Hg3C2H2 (I213); r²SCAN+rVV10; cell volume per atom 43.8 Å³ per atom
CsWOF5 (I4mm); HSE06+D3; cell volume per atom 28.5 Å³ per atom
CaCr2Cl6 (P-1); r²SCAN+rVV10; cell volume per atom 24.2 Å³ per atom
TlInCl2 (R-3m); r²SCAN+rVV10; cell volume per atom 31.9 Å³ per atom